* B2 MoW (Pm-3m): DFT (PBE) (remark: without LO-TO splitting) highest-frequency Γ mode without LO–TO splitting 181 1/cm